PBEsol run on cubic Ti₄Ni₃PtSi₄ (space group P-43m, cubic) (remark: doubtful: it includes the strain energy of another functional's geometry) finished: energy of mixing from TiNiSi and TiPtSi in the F-43m structure = 16.59 meV/atom